formula, symmetry, case, theory, remark, result
wurtzite GaN, P63mc, "Cd on Ga's site next to Si on Ga's site, charge 0", r²SCAN, such values missed their lab check, "N 1s binding energy shift relative to defect-free bulk in the initial-state approximation (single atom 1.2 Å from the defect centre) -0.20 eV; N 1s binding-energy shift from the defect-free crystal in the initial-state approximation (average of 2 atoms 2.4 Å from the defect center) 0.45 eV; initial-state N 1s ΔBE referenced to the defect-free host (1 atom, distance to defect center 2.7 Å, algebraic minimum over 2 nonequivalent sites at that distance) -0.65 eV; N 1s BE shift vs. defect-free bulk in the initial-state approximation (single atom 2.7 Å from the defect centre, higher-valued of 2 environments at this distance) -0.57 eV; N 1s binding energy shift relative to defect-free bulk in the initial-state approximation (single atom 3.2 Å from the defect centre) 0.38 eV; N 1s binding energy shift relative to defect-free bulk in the initial-state approximation (single atom 3.6 Å from the defect centre) -0.63 eV"
amorphous indium-gallium oxide (2:1 In:Ga), -, "O atom (bonded to 5 In at 2.16 to 2.60 Å), defect-free, quenched sample 3", r2SCAN with semicore states, such values missed their lab check; a learned potential made the glass, ¹⁷O quadrupolar coupling constant C_Q 1.93 MHz
bare monoclinic HfO2(001), -, "Si atom (bonded to 3 C and Cl) of intact adsorbed SiMe3Cl, coverage 0.95 per nm²", HSE06 ΔSCF on r2SCAN+rVV10 geometries, "its lab check passed, but had no case like this; the surface is metastable, as it has a lower form; at best metastable, as a reacted form is lower; a bond of the surface opens", "Si 2p3/2 BE (vs. E_vac of the adsorbate-free surface, one-point calibration to experiment) 107.58 eV"
gaseous As(iPr)3, -, name: triisopropylarsine, ωB97X-D3(BJ), -, Hirshfeld charge q(As) 0.15 e; Hirshfeld charge on each isopropyl ligand -0.05 e
Q³ α-cristobalite SiO₂(101) surface (4.9 SiOH nm⁻²), -, "band of the O-C stretch of CH3 bonded to O (one mode per cell) at the reacting site after the step O-H* + SiMe3(OMe) → O-SiMe2(OMe)* + CH4, 1.6 nm² cell", r2SCAN+rVV10, not checked against measurements; the product may have lower forms, surface-normal component of the infrared intensity per cell 61 km/mol
Si-rich a-SiN:H (13% H) containing one added Ge atom, -, Fermi level at mid-gap, DD-PBE0 on r2SCAN geometries, not checked against measurements; the glass is a bond-switching model; no lower charge was tried, lowest-energy charge state 0.00 e
gas-phase reaction CF2C(OH)CHC(CF3)OH → CF2CCHC(CF3)O + H2O, -, -, transition-state theory on ωB97M(2)//PBE0-D3(BJ) with Lindemann falloff, the same calculation in ωB97M-V missed its lab check on main-group rates, log10 k (s⁻¹) at 300 °C in 100 Pa N₂ -3.6
clean (101̄0) facet of wurtzite-phase ZnO, -, "reaction SiCl3* → SiCl2* + Cl* (further dissociation; following Si2Cl6 → SiCl3* + SiCl3*; the grafted Si is bonded to one O of the surface; SiCl3 = trichlorosilyl), 1.34 nm² cell", transition-state theory on rev-vdW-DF2//r2SCAN+rVV10, not checked against measurements, "log10 of the rate coefficient for crossing the barrier, in s⁻¹, at 100 °C 7.1; log10 of the rate coefficient for crossing the barrier, in s⁻¹, at 200 °C 8.2; log10 of the rate coefficient for crossing the barrier, in s⁻¹, at 300 °C 9.0; log10 of the rate coefficient for crossing the barrier, in s⁻¹, at 400 °C 9.5"
molybdenum mononitride, Pnma, "Ge-on-N substitution (Ge_{N}), rich limits set by the pure elements or spontaneous vacancies, ignoring other compounds", RPBE on r2SCAN geometries, "not checked against measurements; the perfect host can distort, which makes this less sure", "defect formation energy of dissolved Ge, Mo-rich chemical potentials, bulk Ge reference 3.97 eV; defect formation energy of dissolved Ge, N-rich chemical potentials, bulk Ge reference 4.41 eV"
t-HfO₂:Ho (P42/nmc) with 6.25% Ho on the cation sublattice and 1.56% charge-compensating V_O on the O sublattice, -, "stress-free, one quasi-random Hf30Ho2O63 cell", r²SCAN, the same calculation in r2SCAN+rVV10 missed its lab check; the tetragonal cell has distorted in this method, relative energy (polar Pca2_1 phase = 0) 43.2 meV per formula unit
Sc(N(CH3)2)3 adsorbed on Al/Sc-terminated Al3Sc(111) precovered with 5.4 C2H5 per nm², -, 2.03 nm² cell, rev-vdW-DF2, this method missed its lab check on clean surfaces, adsorption energy (negative values indicate binding) -0.95 eV
zinc-blende SiGe, F-43m, "Sb on Si's site next to a vacancy of Si, an ordered alloy, net spin 0 μB at charge +1 and 1 μB at charge 0", HSE, the same atoms are lower as another defect; the spin is unsure; such values missed their lab check, "relaxation energy in charge state +1, from the equilibrium geometry of charge state 0 0.11 eV; Huang–Rhys factor in charge state +1, starting from the geometry of charge state 0 9.4; effective phonon energy ħΩ in charge state +1, along the +1/0 configuration coordinate 12 meV; relaxation energy in charge state 0, from the equilibrium geometry of charge state +1 0.13 eV; Huang–Rhys factor in charge state 0, starting from the geometry of charge state +1 10; effective phonon energy ħΩ in charge state 0, along the +1/0 configuration coordinate 12 meV"
oxygen-deficient antipolar Pbca ZrO₂ with cation fractions of 3.12% Y and 3.12% Gd compensated by vacancies at 1.56% of the oxygen positions, -, "stress-free, one quasi-random Zr30YGdO63 cell", r2SCAN+rVV10, not checked against measurements, relative energy (polar Pca2_1 phase = 0) -8.8 meV per formula unit
zinc-blende indium phosphide, -, "As-on-In substitution (As_{In}), charge +1, spin 1/2, about Td symmetry, nucleus: In with 4 P at 2.55 to 2.56 Å, 6.47 Å from the atom with the most spin, mean of 12 alike", r2SCAN on HSE06 geometries, the isotropic part lacks core polarization; in a test radical the isotropic part was over 25% off the all-electron value, "¹¹⁵In isotropic hyperfine constant -3.02 MHz; axial component of the ¹¹⁵In hyperfine tensor, (A∥ − a_iso)/2 -0.19 MHz"
reaction SiI* + H* → HI* + Si* on Si/Ti-terminated Ti5Si3(0001), -, -, harmonic transition-state theory on rev-vdW-DF2, "this method missed its lab check on barriers; the program warned about an electronic state; a much lower path may exist; the path's real top is probably higher; only an estimate, as no saddle converged", "log10 of the forward rate coefficient in s⁻¹ per surface site at 200 °C, for unit coverages of the reactants -13.8; log10 of the forward rate coefficient in s⁻¹ per surface site at 300 °C, for unit coverages of the reactants -8.9; log10 of the forward rate coefficient in s⁻¹ per surface site at 400 °C, for unit coverages of the reactants -5.4; lg(k_rev/s⁻¹) at 300 °C, site-normalised, unit coverages 8.6"
amorphous indium-gallium oxide (1:1 In:Ga), -, "O atom (bonded to 3 In and 1 Ga; 3.66 Å from the defect) at an O vacancy holding one H (charge -1; as H on metal; the missing O was bonded to 3 In and 1 Ga; nearest metals In at 1.6 Å, Ga at 1.7 Å, In at 2.4 Å, In at 2.4 Å and Ga at 3.6 Å)", r²SCAN, "such values missed their lab check; a learned potential made the glass; metals trap two of the electrons, and in HSE06 such forms are almost never as stable as charge +1", ¹⁷O quadrupolar coupling constant C_Q 2.42 MHz; η_Q 0.69
"intermediate of the Ge(OH)₃-OGe(OH)₃ + F⁻ reaction (Ge–O cleavage, aqueous, GeO₂ cluster model)", -, "no further explicit waters, etchant at 1 mol/L, associative path; at this point: adduct", ωB97M-V/SMD//B3LYP-D4, -, "Wiberg index of the scissile Ge–O bond to the leaving group 0.56; intrinsic atomic orbital partial charge on the central germanium atom 1.75 e; charge of the departing O atom in the intrinsic atomic orbital basis -0.98 e; WBI(Ge–F, new bond) 0.47"
IGZO, P2/m, "vacancy-Al pair (V_{In}–Al_{Zn}), with its cations ordered, on the In site with 6 O neighbours at a mean 2.19 Å, net spin 1 μB at charge +1 and 2 μB at charge 0, in a metastable form at charge +1", HISS, "the same atoms are lower as another defect; may be a broken-symmetry spin state; one charge is never the lowest (negative U); the spin is unsure; such barriers missed their lab check, and real ones can be far lower", "classical hole-capture energy barrier from the crossing of the configuration-coordinate curves, initial charge 0 0.02 eV; activation barrier for capture of a hole at charge 0, Marcus model 0.02 eV"
reaction Si₃H₈* → SiH₃SiH₂* + SiH₃* on Co/Si-terminated CoSi(100) precovered with 1.9 (Cp) per nm², -, 1.56 nm² cell, rev-vdW-DF2, this method missed its lab check on clean surfaces' barriers; the clean surface's cell may differ in width, "TS energy shift, covered minus clean surface, gas-referenced 0.36 eV"
ordered Mg₀.₁₂₅Zn₀.₈₇₅Se, F4̄3m, "Rh-on-Mg substitution (Rh_{Mg}), an ordered alloy", r2SCAN with HSE06 band edges, -, "E_ZPL (electron capture, initial charge +1) 1.88 eV; Franck-Condon shift d_FC for capture of an electron by a center of charge +1 0.22 eV; mean phonon energy ħω for electron capture at q = +1 25 meV; lower limit of the Huang-Rhys parameter for electron capture at q = +1 8.9; classical NMP barrier (e⁻ capture, initial charge state +1) 3.14 eV; PL FWHM (300 K, electron capture, initial charge +1) 0.26 eV"
"ZrO₂(1̄11) (monoclinic, fluorinated surface, 18.0 F/nm²)", -, "ligand transfer F* + SnCl4 → Cl* + SnFCl3, which hands Cl to a top Zr atom (originally bonded to 5 F and 3 O), 1.33 nm² cell", HSE06-D3(BJ)//r2SCAN+rVV10, "r2SCAN+rVV10 missed its lab check on barriers; a higher saddle may lie on the way; a more strongly bound state lies off this path; the ligand ends on another atom; the saddle may be that of another motion; the starting site has a lower form; the surface is metastable, as it has a lower form", "effective barrier including desorption, defined as the largest rise from any state to a later state 1.26 eV"
alpha-alumina, -, "O-La pair (Oᵢ–La_{Al}), charge -2", r²SCAN, such values missed their lab check, O 1s binding energy shift relative to defect-free bulk in the initial-state approximation (single atom 3.8 Å from the defect centre) -1.96 eV; O 1s binding energy shift relative to defect-free bulk in the initial-state approximation (single atom 4.0 Å from the defect centre) -1.09 eV; O 1s binding energy shift relative to defect-free bulk in the initial-state approximation (single atom 4.3 Å from the defect centre) -0.77 eV; O 1s binding energy shift relative to defect-free bulk in the initial-state approximation (single atom 5.0 Å from the defect centre) -0.82 eV; O 1s binding energy shift relative to defect-free bulk in the initial-state approximation (single atom 5.5 Å from the defect centre) -1.01 eV
magnesium aluminate spinel, -, "Gd-on-Al substitution (Gd_{Al}), in the growth that favours it most, with chemical potentials relative to the elements of -1.38 eV for Gd and -0.2 eV for Al", r2SCAN with HSE06 band edges, not converged with the cell's size; the guest's 4f shell is frozen; not checked against measurements, E_form at the VBM (q = 0) 2.86 eV; E_form at the VBM (q = -1) 10.20 eV; E_form at the VBM (q = -2) 17.97 eV; defect formation energy at mid-gap 2.86 eV
SiCl(CH₃)₃ + CH₃SH → SiCl(CH₃)₂(SCH₃) + CH₄ (gas-phase protonolysis), -, -, ωB97M-V//ωB97X-D3(BJ), this method missed its lab check on activation energies, 298 K activation enthalpy for the singlet channel measured from the separated-reactant asymptote 213.5 kJ/mol
w-aluminum nitride, -, "Li-B pair (Li_{Al}–B_{Al}), charge -1, spin 1/2, about C1 symmetry, nucleus: N with 1 B at 1.67 Å and 3 Al at 1.93 to 1.94 Å, 2.5 Å from the atom with the most spin", HSE, -, atomic p spin population ρ_p (PAW sphere) 0.064 electrons
V_N near the Si₃N₄/Si(111) interface, -, "3.2 Å into the amorphous Si3N4 from interface 1, at a site bonded to 3 Si", HSE, one site in one model, "net spin polarization N↑ − N↓ in charge state -1 0.00 Bohr magnetons; d_min(Si–Si) across the vacancy, q = -1 2.42 Å"
CF₃CHCHC(CF₃)O* → CF₃CCHC(CF₃)O* + H* on Al/Cu-terminated θ-CuAl₂(101), -, -, rev-vdW-DF2, this method missed its lab check; the surface itself rearranges, activation energy (E_a) relative to the adsorbed reactant state 1.32 eV
"layered hexagonal Al₀.₇₅Sc₀.₂₅N with Zr donors on 6.25% of the cation sublattice and compensating metal-site vacancies on 2.08% of it, flat layers imposed", -, "clamped to the wurtzite phase's (0001) plane at -1% biaxial strain, one quasi-random Al32Sc12Zr3N48 cell", r2SCAN+rVV10, not checked against measurements, unit-cell dimension a 3.243 Å; c-axis lattice constant 4.561 Å
gaseous Te(NMe2), -, name: (dimethylamido)tellurium, binary-encounter-Bethe (BEB) theory on G0W0 levels//ωB97X-D3(BJ), this method missed its lab check, maximum total ionisation cross section by electron impact 14.4 Å²
aqueous Ge-O scission with F⁻ as the etching species (Ge(OGeH₃)₂(OH)-OGeH₃ cluster for GeO₂), -, "3 further explicit waters, etchant at 1 mol/L, an alternative to the lowest path found, associative path", ωB97M-V/C-PCM//B3LYP-D4, this method missed its lab check, Gibbs free energy barrier at 25 °C (largest rise from the reactants or any preceding minimum) 63.3 kJ/mol
the gas-phase dissociative ionization e⁻ + Sb(OH)(OiPr)2 → Sb(OiPr)2⁺ + OH + 2 e⁻, -, -, r2SCAN-D4//ωB97X-D3(BJ), not checked against measurements, thermochemical reaction threshold ΔE(0 K) 10.37 eV
atomic N adsorbed on bare Ni(100), -, coverage 1.04 per nm², r2SCAN+rVV10, -, surface deformation energy 0.13 eV; adsorbate-surface interaction energy relative to the deformed fragments -6.12 eV; nonlocal dispersion component of E_ads -0.13 eV; ZPE change on adsorption 0.09 eV; highest harmonic vibrational frequency of the adsorbate 588 1/cm